formula; space group; method; remark; excess enthalpy over a mechanical mixture of I4/mmm Nb3Mo and I4/mmm Nb3Ta [meV per atom]
Nb6TaMo; Cmcm; LDA; doubtful: it includes the strain energy of another functional's geometry; 1.782